Crystal & Theory & Remark & Result \\
\hline
dissociation of adsorbed SiHBr$_{3}$ into adsorbed SiBr$_{3}$ and H on Mo(110) & r2SCAN+rVV10//rev-vdW-DF2 & the same calculation in rev-vdW-DF2 missed its lab check; it probably has a faster way to split; the saddle is mainly another motion than the bond's breaking; further bonds break past the saddle & activation barrier from the adsorbed reactant 0.22 eV; energy of the transition state relative to the gas-phase reactant -0.86 eV \\
the reaction NiCl2* → NiCl* + Cl* on Ni/Si-terminated NiSi(111) & optB88-vdW//rev-vdW-DF2 & the same calculation in rev-vdW-DF2 missed its lab check; it probably has a faster way to split & activation barrier from the adsorbed reactant 0.21 eV; energy of the transition state relative to the gas-phase reactant -3.82 eV \\
Ta(CH$_{3}$O)N* + CH$_{3}$O* formation from Ta(CH$_{3}$O)$_{2}$N* on the (10-11) plane of ε-TaN with a terminating N layer & optB88-vdW//rev-vdW-DF2 & the same calculation in rev-vdW-DF2 missed its lab check; an earlier saddle may be higher & activation barrier from the adsorbed reactant 0.96 eV \\
reaction RuCp(CO)2* → Ru(CO)2* + (Cp)* on Ru(0001) & r2SCAN+rVV10//rev-vdW-DF2 & the same calculation in rev-vdW-DF2 missed its lab check; a much lower path may exist; DFT didn't follow the whole path & activation barrier from the adsorbed reactant 1.34 eV \\
dissociation of adsorbed RhH(CO)$_{3}$ into adsorbed Rh(CO)$_{3}$ and H on Rh(111) & optB88-vdW//rev-vdW-DF2 & the same calculation in rev-vdW-DF2 missed its lab check & activation barrier from the adsorbed reactant 0.25 eV \\
CHCHCCHCH* → CHCHCCHC* + H* on C49 TiSi$_{2}$(021) (Si-terminated, a < c < b setting) & r2SCAN+rVV10//rev-vdW-DF2 & the same calculation in rev-vdW-DF2 missed its lab check & activation barrier from the adsorbed reactant 0.76 eV \\
Co(CH$_{2}$CHCH)* → Co* + CH$_{2}$CHCH* on the Co/Si-terminated CoSi(100) surface & rev-vdW-DF2 & this method missed its lab check & activation barrier from the adsorbed reactant 1.41 eV \\
the reaction Al(CH3)3Br* → Al(CH3)2Br* + CH3* on Al-terminated Al3Ta(110) & RPBE//rev-vdW-DF2 & - & activation barrier from the adsorbed reactant 0.35 eV \\